When LaTaO4 (I41/a) is calculated with HSE, the lowest optical phonon at the zone centre (negative if imaginary) is 67.24 cm⁻¹.